DFT results

exchange reaction NbF$_5$(g) + AlH(CH$_3$)$_2$(g) → NbHF$_4$(g) + Al(CH$_3$)$_2$F(g) by PW6B95-D3(BJ)//ωB97X-D3(BJ) (remark: not checked against measurements) => reaction enthalpy ΔH$_r$ (298 K) -36.8 kJ mol⁻¹
amorphous indium gallium zinc oxide (In:Ga:Zn = 1:4:1 in atomic ratio) with interstitial hydrogen, simulation cell of 174 atoms, sample ID 5 by r2SCAN meta-GGA (remark: a learned potential made the glass; not checked against measurements; the RPA puts such levels lower in energy; the trap may ionise in a larger cell) => trap depth below E$_C$ of the (+1/-1) level, with the energetically preferred site taken for each charge -0.71 eV
methylated a-SiO$_2$ (SiOCH model) with 2.8 Si-CH$_3$ and 1.4 OH per nm², H2 adsorbed on a full inhibitor layer of HCOOH (bound by HCOOH + OH* → CHO2* + H2O; 1.4 per nm²), 1.45 nm² periodic slab model by rev-vdW-DF2//r2SCAN+rVV10 (remark: r2SCAN+rVV10 missed its lab check on layers' densities and losses; one patch of a glass that a learned potential made; the slab may have a lower form) => non-dissociative adsorption energy (negative if bound) -0.10 eV
gaseous AlH3(NMe3), name: trihydrido(trimethylamine)aluminium by PBE0-D3(BJ)//ωB97X-D3(BJ) (remark: not checked against measurements) => first vertical ionization energy 9.52 eV, adiabatic ionisation energy 8.44 eV
clean Ru(0001), C atom (in C4H10AlO; bonded to 3 H and C; one of 2 alike) of reacted AlMe2(OiPr) (split into C4H10AlO (on Ru) and CH3 (on Ru)), at a coverage of 0.99/nm² by RPBE ΔSCF on r2SCAN+rVV10 geometries (remark: not checked against measurements; other products may be lower; a charge-transfer final state, so the main line may lie higher) => core-level C 1s binding-energy shift (relative to C bonded to 3 H and C in gaseous AlMe2(OiPr), after adding the adsorbate-free surface's work function) -0.44 eV
ZnEt2 adsorbed on bare rutile SnO2(110), coverage 0.78 per nm², intact by rev-vdW-DF2//r2SCAN+rVV10 (remark: not checked against measurements; the gap nearly closes, so it's sensitive to the cell and method; depends on the slab's thickness; at best metastable, as a reacted form is lower in r2SCAN+rVV10) => energy of adsorption, negative when adsorption is favorable -1.29 eV
niobium–ruthenium neutral-atom pair in isolation, most stable electronic state found, E = 0 for the dissociated atoms by scalar-relativistic CCSD(T) (remark: not checked against measurements) => interatomic potential at 1.6 Å 0.502 eV
β-Ga2O3 (space group C2/m), Na on Ga's site, in its lowest form at each charge by HSE06 hybrid DFT (remark: the supercell may bias an open shell's anisotropy; not checked against measurements) => Fermi level above E$_V$ at which the stable charge state changes between -1 and -2, for a hydrostatic volume change of -1.5% 1.425 eV, Fermi level above E$_V$ at which the stable charge state changes between -1 and -2, for a hydrostatic volume change of +1.5% 1.422 eV, ε(-1/-2) − E$_{VBM}$ at +2% biaxial (001) strain 1.324 eV, ε(-1/-2) − E$_{VBM}$ under [100] uniaxial stress at +1% strain 1.427 eV
RhAl (space group Pm-3m), free-standing 1.46 nm diameter [100] nanowire, 38 atoms per repeat, as Al19Rh19, 300 K, current along the wire by r2SCAN meta-GGA (remark: not checked against measurements) => ballistic conductance G$_b$ 9.99 G₀, ballistic conductance per unit area 0.459 ×10¹⁵ S/m², per-area ballistic conductance ratio (G/A)/(G/A)_bulk 0.980, relative conductivity σ/σ$_{bulk}$ (constant-τ approximation, same τ for both) 0.844
H_i defect in amorphous In-Zn oxide, cation ratio In:Zn = 2:1, E$_F$ = E$_{CBM}$, μ = ½E(H$_2$) by DD-PBE0 (remark: a learned potential made the glass; the activation energy is too high, to judge by measurements) => std. dev. over samples of the combined lowest formation energy and long-range migration barrier, charge +1 0.08 eV
amorphous InGaZnO$_4$ with a low mass density of 5.53 g cm⁻³, O atom (bonded to 2 In and 1 Zn; 3.57 Å from the defect) at an O vacancy (charge 0; the missing O was bonded to 2 Ga and 3 Zn; nearest metals Zn at 1.7 Å, Ga at 1.7 Å, Ga at 2.3 Å, Zn at 2.4 Å and Zn at 2.5 Å) by r2SCAN meta-GGA (remark: such values missed their lab check; a learned potential made the glass) => oxygen-17 quadrupolar coupling C_Q 5.15 MHz, asymmetry η$_Q$ of the quadrupole coupling tensor 0.41
cubic gallium(III) arsenide, V$_\text{Ga}$ defect, M$_{tot}$ = 1 μ_B at q = -2, M$_{tot}$ = 0 μ_B at q = -3 by HISS (remark: such values missed their lab check) => emission linewidth at 0 K for electron capture by the -2 charge state 0.18 eV, emission linewidth at 0 K for hole capture by the -3 charge state 0.11 eV